Calculated properties

| crystal | space group | system | theory | result | experiment |
|---|---|---|---|---|---|
| SnSe | - | ultrathin sheet | HSE | electron affinity (EA) 3.36 eV | - |
| ordered Hf0.5Ti0.5S2 | P-3m1, no. 164 | - | r²SCAN+rVV10 | volume per atom 20.8 Å3/atom | - |
| HgZnTe2 | P-4m2 | - | GGA-PBE | lattice parameter a 4.527 Å; cell length c 6.460 Å; mass per unit volume 6.538 g cm⁻³; average nearest-neighbour interatomic distance 2.742 Å | - |
| w-BN | P63mc | +2% uniaxial strain along [0001] | GGA-PBEsol | static dielectric constant 7.0 | unstrained BN (cubic): static permittivity = 7.1 (polycrystal, 298 K, hot-pressed compact of crystallites, infrared reflectivity oscillator analysis) |